{"formula": "zinc-blende InP", "sg": "F-43m", "case": "silicon replacing indium next to nitrogen replacing phosphorus, charge +1, atom: P with 1 Si at 2.34 Å and 3 In at 2.61 to 2.66 Å, 2.3 Å from the defect", "xc": "PBEsol ΔSCF on r2SCAN geometries", "remark": "such values missed their lab check, which had only other elements; one k-point can split like atoms by about 0.3 eV", "P 2p core-level shift relative to the perfect crystal [eV]": 0.53}
{"formula": "4H-SiC", "case": "phosphorus replacing carbon next to beryllium replacing silicon, 4H polytype, charge -1, on the Si site with 4 C at 1.89 to 1.90 Å and the C site with 4 Si at 1.89 Å, atom: P with 1 Be at 2.05 Å and 3 Si at 2.14 Å, part of the defect", "xc": "r2SCAN ΔSCF", "remark": "such values missed their lab check, which had only other elements", "ΔE_B(P 2p) relative to P_Si (q = +1) [eV]": -4.51, "initial-state component of the P 2p XPS chemical shift, referenced to phosphorus substituting for silicon in the +1 charge state [eV]": -4.44, "final-state screening term in ΔE_B(P 2p) relative to P_Si(q = +1) [eV]": -0.07}
{"formula": "hafnon (HfSiO4)", "case": "vacant hafnium site next to phosphorus replacing silicon, charge -1, atom: P with 4 O at 1.50 to 1.56 Å, part of the defect", "xc": "PBEsol ΔSCF on r2SCAN geometries", "remark": "such values missed their lab check, which had only other elements", "ΔE_B(P 2p) relative to P_Si (q = +1) [eV]": -1.10}
{"formula": "zinc-blende GaP", "sg": "F-43m", "case": "N on P's site next to a vacancy of P, charge +1, atom: P with 4 Ga at 2.34 to 2.40 Å, 3.8 Å from the defect", "xc": "PBEsol ΔSCF on r2SCAN geometries", "remark": "such values missed their lab check, which had only other elements; one k-point can split like atoms by about 0.3 eV", "P 2p core-level shift relative to the perfect crystal [eV]": 0.44}
{"formula": "2H-MoS2", "sg": "P6_3/mmc", "case": "rhenium replacing molybdenum next to phosphorus replacing sulfur, 2H polytype, at the measured lattice, charge 0, atom: P with 1 Re at 2.42 Å, 2 Mo at 2.44 Å and 2 S at 3.13 Å, part of the defect", "xc": "PBEsol ΔSCF on r2SCAN geometries", "remark": "such values missed their lab check, which had only other elements", "ΔE_B(P 2p) relative to P_S (q = -1) [eV]": 0.65}
{"formula": "Si2N2O", "sg": "Cmc21", "case": "Al on Si's site next to P on Si's site, charge 0, atom: P with 1 O at 1.52 Å and 3 N at 1.65 Å, part of the defect", "xc": "r2SCAN ΔSCF", "remark": "such values missed their lab check, which had only other elements", "ΔE_B(P 2p) relative to P_Si (q = +1) [eV]": -0.91, "initial-state component of the P 2p XPS chemical shift, referenced to phosphorus substituting for silicon in the +1 charge state [eV]": -0.96, "final-state screening term in ΔE_B(P 2p) relative to P_Si(q = +1) [eV]": 0.05}